Computed values

HSE06 on r2SCAN+rVV10 geometries run on Y-doped polar orthorhombic ZrO2 (Pca2₁) with Y on 6.25% of cation sites and charge-compensating vacancies on 1.56% of O sites, (001) thin film, in-plane biaxial strain -1%, one Zr30Y2O63 quasirandom supercell, homogeneous ferroelectric switching along the Pbcm path in which O²⁻ penetrates the cation planes (remark: not checked against measurements) finished: ΔEsw (switching barrier) = 161.3 meV per formula unit